1. hydroxylated α-cristobalite SiO2(101) (single silanols, 4.9 OH/nm²), band of the Si-O stretch of OH bonded to Si (mixed with the motion of the slab's own bonds; 2 modes per cell) at the reacting site after the step O-H* + SiH2I2 → O-SiH2I* + HI, computational cell 1.6 nm² in area: PBEsol (remark: such values missed their lab check in r2SCAN+rVV10; the product may have lower forms) harmonic band position averaged over modes with intensities as weights 930 cm-1
2. β-Si3N4(0001) surface terminated with 6.0 NH2 and 6.0 NH per nm², band of the scissor of NH2 bonded to Ru and Si (one mode per cell) at the reacting site after the step Ru(dmbd)(CO)3 → Ru(dmbd)(CO)2* + CO (dmbd = 2,3-dimethylbutadiene), computational cell 1.5 nm² in area: r2SCAN+rVV10 (remark: such values missed their lab check in r2SCAN+rVV10; the product may have lower forms) wave number (harmonic) 1588 cm-1, harmonic wavenumber after deuteration (H → D) 1168 cm-1
3. clean Mo(110) surface, band of the antisymmetric Mo-C stretch of C bonded to three Mo, O and W (the highest in wavenumber of 3 such; one mode per cell) at the reacting site after the step W(CO)6 → W(CO)5* + CO*, computational cell 1.1 nm² in area: PBEsol (remark: such values missed their lab check in r2SCAN+rVV10; the product may have lower forms) wave number (harmonic) 472 cm-1
4. gallium(III) nitride, As_N–B_Ga complex, charge +4, C1 symmetry, local vibrational mode: the highest of 5 found about its light atoms, an asymmetric N-B-N stretch: PBEsol at r2SCAN's lattice (remark: further local modes may be missing) wave number within the harmonic approximation 1159 cm-1
5. clean Ru(0001) surface, band of the symmetric Ru-Ti stretch of Ti bonded to two Cl and four Ru (mixed with the symmetric Ti-Cl stretch of Cl bonded to Ru and Ti; one mode per cell) at the reacting site before the step TiCl2* → TiCl* + Cl* (earlier: TiCl4 dissociates at its bond to Cl, then the fragment gives Cl to the face), computational cell 1.0 nm² in area: PBEsol (remark: such values missed their lab check in r2SCAN+rVV10) wave number (harmonic) 314 cm-1
6. amorphous InGaZnO4 surface with 6.9 OH groups per nm², band of the Si-H stretch of SiH2 bonded to N and O (the higher in wavenumber of 2 such; one mode per cell) at the reacting site before the step O-SiH2(NHtBu)* + H2O → O-SiH2(OH)* + tBuNH2 (earlier: SiH2(NHtBu)2 binds at O-H and loses NHtBu as tBuNH2), computational cell 1.2 nm² in area: rev-vdW-DF2 (remark: such values missed their lab check in r2SCAN+rVV10; one small patch, and a learned potential made the glass) wave number (harmonic) 2183 cm-1
7. clean Si(100)-p(2×2) with buckled dimers, band of the antisymmetric C-H stretch of CH3 bonded to N (the higher in wavenumber of 2 such; 9 modes per cell) at the reacting site after the step HfCp(NMe2)3 → Hf(C5H5)(NMe2)2* + NMe2*, computational cell 1.2 nm² in area: rev-vdW-DF2 (remark: the product may have lower forms) harmonic band position averaged over modes with intensities as weights 2963 cm-1
8. HfO2 [Pca21], Zr on Hf's site next to interstitial H, charge +1, C1 symmetry, local vibrational mode: the 3rd highest of 3, a bend or wag of H across its bond to O: HSE06 at r2SCAN's lattice (remark: may lie within the host's longitudinal optical band) wave number within the harmonic approximation 837 cm-1